Calculated properties

According to r²SCAN + SOC, MnZrSb<sub>2</sub> (space group #164) has a magnetic anisotropy constant of -1.20 MJ/m³, a magnetic anisotropy energy of -0.70 meV per magnetic atom and a spin magnetisation of 0.53 T.